When an O atom (bonded to 1 In and 3 Zn; 3.75 Å from the defect) at an O vacancy (charge +2; the missing O was bonded to 1 In, 1 Ga and 1 Zn; nearest metals In at 2.6 Å, Zn at 2.9 Å and Zn at 3.4 Å) in underdense amorphous InGaZnO4 of density 5.24 g/cm³ is calculated with HSE06 on r2SCAN geometries (remark: such values missed their lab check; a learned potential made the glass; includes a lasting rearrangement of the glass), the quadrupole coupling C_Q of ¹⁷O is 2.10 MHz.